W-Ru-Ni compound WRuNi$_2$ in P4/mmm by PBEsol → elastic constant C$_{33}$ 412.7 GPa, elastic constant C$_{44}$ 177.5 GPa, Voigt-Reuss-Hill Poisson ratio ν$_{VRH}$ 0.296, longitudinal acoustic velocity (polycrystalline average) 5.946 km/s, shear sound speed (polycrystalline) 3.200 km/s, Debye temperature from elastic constants 460.0 K
SrAg$_2$GeSi in I4mm by PBEsol → elastic constant C$_{33}$ 137.4 GPa, elastic constant C$_{44}$ 49.65 GPa, Voigt-Reuss-Hill Poisson ratio ν$_{VRH}$ 0.270, longitudinal acoustic velocity (polycrystalline average) 4.510 km/s, shear sound speed (polycrystalline) 2.533 km/s, Debye temperature from elastic constants 308.4 K
ScZr2N3 in P-3m1 by PBEsol → elastic constant C$_{33}$ 446.0 GPa, elastic constant C$_{44}$ 185.0 GPa, Voigt-Reuss-Hill Poisson ratio ν$_{VRH}$ 0.223, longitudinal acoustic velocity (polycrystalline average) 8.583 km/s, shear sound speed (polycrystalline) 5.124 km/s, Debye temperature from elastic constants 746.5 K
Ca-Pd-Au-Ag compound Ca$_4$PdAu$_2$Ag in R$\bar{3}$m by PBEsol → elastic constant C$_{33}$ 91.98 GPa, elastic constant C$_{44}$ 19.32 GPa, Voigt-Reuss-Hill Poisson ratio ν$_{VRH}$ 0.323, longitudinal acoustic velocity (polycrystalline average) 3.413 km/s, shear sound speed (polycrystalline) 1.747 km/s, Debye temperature from elastic constants 206.1 K
Ir-Zn-Al compound Ir$_2$ZnAl in P4/mmm by PBEsol → elastic constant C$_{33}$ 366.3 GPa, elastic constant C$_{44}$ 138.7 GPa, Voigt-Reuss-Hill Poisson ratio ν$_{VRH}$ 0.287, longitudinal acoustic velocity (polycrystalline average) 5.216 km/s, shear sound speed (polycrystalline) 2.853 km/s, Debye temperature from elastic constants 399.3 K
Sc-Pt-Ag compound Sc$_4$Pt$_2$Ag in R$\bar{3}$m by PBEsol → elastic constant C$_{33}$ 161.0 GPa, elastic constant C$_{44}$ 37.95 GPa, Voigt-Reuss-Hill Poisson ratio ν$_{VRH}$ 0.378, longitudinal acoustic velocity (polycrystalline average) 4.270 km/s, shear sound speed (polycrystalline) 1.893 km/s, Debye temperature from elastic constants 236.1 K
Ca4Al2N in I41/amd by PBEsol → elastic constant C$_{33}$ 75.87 GPa, elastic constant C$_{44}$ 40.72 GPa, Voigt-Reuss-Hill Poisson ratio ν$_{VRH}$ 0.206, longitudinal acoustic velocity (polycrystalline average) 6.452 km/s, shear sound speed (polycrystalline) 3.926 km/s, Debye temperature from elastic constants 452.3 K
Ti$_6$NO$_2$ in P$\bar{3}$1m by PBEsol → elastic constant C$_{33}$ 363.3 GPa, elastic constant C$_{44}$ 106.7 GPa, Voigt-Reuss-Hill Poisson ratio ν$_{VRH}$ 0.283, longitudinal acoustic velocity (polycrystalline average) 8.177 km/s, shear sound speed (polycrystalline) 4.497 km/s, Debye temperature from elastic constants 654.6 K
titanium gallium aluminum nitride (Ti$_4$GaAlN$_2$) in P$\bar{6}$m2 by PBEsol → elastic constant C$_{33}$ 303.5 GPa, elastic constant C$_{44}$ 133.6 GPa, Voigt-Reuss-Hill Poisson ratio ν$_{VRH}$ 0.208, longitudinal acoustic velocity (polycrystalline average) 8.038 km/s, shear sound speed (polycrystalline) 4.880 km/s, Debye temperature from elastic constants 686.9 K
barium gold tin antimonide (BaAu$_2$SnSb) in I$\bar{4}$m2 by PBEsol → elastic constant C$_{33}$ 80.09 GPa, elastic constant C$_{44}$ 24.63 GPa, Voigt-Reuss-Hill Poisson ratio ν$_{VRH}$ 0.365, longitudinal acoustic velocity (polycrystalline average) 3.132 km/s, shear sound speed (polycrystalline) 1.442 km/s, Debye temperature from elastic constants 163.2 K
Ti$_2$Cr$_2$C$_3$N in R$\bar{3}$m by PBEsol → elastic constant C$_{33}$ 561.1 GPa, elastic constant C$_{44}$ 189.1 GPa, Voigt-Reuss-Hill Poisson ratio ν$_{VRH}$ 0.250, longitudinal acoustic velocity (polycrystalline average) 9.848 km/s, shear sound speed (polycrystalline) 5.684 km/s, Debye temperature from elastic constants 908.8 K
titanium tantalum aluminum carbide (Ti$_2$Ta$_2$AlC$_3$) in P3m1 by HSE03 → elastic constant C$_{33}$ 384.1 GPa, elastic constant C$_{44}$ 174.1 GPa, Voigt-Reuss-Hill Poisson ratio ν$_{VRH}$ 0.195